Crystal  System  Theory  Remark  ²H C_Q [MHz]  Quadrupolar asymmetry parameter ηQ
non-crystalline InGaZnO4 formed by cooling at 270 kelvin per picosecond  H atom (neighbours Zn at 1.62 Å (which has 3 O), Zn at 1.65 Å (2 O); nearest O at 2.71 and 2.84 Å) at an O vacancy holding two H (charge 0; as two H on metals; the missing O was bonded to 3 Zn; nearest metals Zn at 1.6 Å, Zn at 2.1 Å, Zn at 2.3 Å, Zn at 3.1 Å and In at 3.7 Å)  LAK on r²SCAN geometries  such values missed their lab check, which had only other elements; a learned potential made the glass  0.073  0.47